{"formula": "Sn2Ge3SeTe4(1 0 0) slab", "sg": "Imm2", "case": "8.4 Å film", "xc": "PBEsol", "E_vac − E_CBM [eV]": 4.1}
{"formula": "Ba2CaWO6(1 1 0) slab", "sg": "Fm-3m", "case": "8.9 Å film", "xc": "HISS+SOC", "E_vac − E_CBM [eV]": 2.4}
{"formula": "Al2MnWO8(0 1 0) slab", "sg": "Cmmm", "case": "9.7 Å film", "xc": "AM05", "E_vac − E_CBM [eV]": 6.4}
{"formula": "MgCdSSe(0 1 0) slab", "sg": "Cm", "case": "6.3 Å film", "xc": "LDA", "E_vac − E_CBM [eV]": 3.9}